{"formula": "MoAl4", "sg": "Cm", "case": "Sn substituting for Mo (10-fold site), 1 in 6", "xc": "HSE06 hybrid DFT", "near-Fermi-level density of states (DOS, window half-width ≈ 0.4 eV) [states/eV per atom]": 0.175}
{"formula": "Ru2Al3", "sg": "I4/mmm", "case": "Pd substituting for Ru, 1 in 18", "xc": "DFT (PBEsol)", "near-Fermi-level density of states (DOS, window half-width ≈ 0.4 eV) [states/eV per atom]": 0.305}
{"formula": "Pd6InBi2", "case": "(10-10)-cut slab, thickness ≈ 13 Å, indices referred to the ordered cell, Ni substituted for the outermost Pd", "xc": "DFT (PBEsol)", "near-Fermi-level density of states (DOS, window half-width ≈ 0.2 eV) [states/eV per atom]": 0.528}
{"formula": "CdZn2O3", "sg": "Cc", "xc": "r2SCAN+D4", "volume per atom [Å³/atom]": 13.0}
{"formula": "Sb2AsS2", "sg": "C2/m", "case": "niobium replacing antimony (NbSb) (3-fold site), 1 in every 12 substituted", "xc": "r2SCAN+rVV10", "remark": "doubtful: it includes the strain energy of another functional's geometry", "substitutional energy [eV]": 0.76}
{"formula": "Pd(311) surface", "sg": "Fm-3m", "case": "5.8-Å-thick slab", "experiment": "Pd (fcc, Fm-3m): mean surface energy 2.1 J/m²", "xc": "DFT (PBEsol)", "specific surface energy [J/m^2]": 1.99}
{"formula": "UCuPO", "sg": "P4/nmm", "xc": "OFR2", "net magnetization [μB/atom]": 0.49}
{"formula": "Ta3Mo3CN5", "sg": "P2", "xc": "r2SCAN meta-GGA", "vt (polycrystal) [km/s]": 4.379, "elastic Debye temperature θD [K]": 660.1}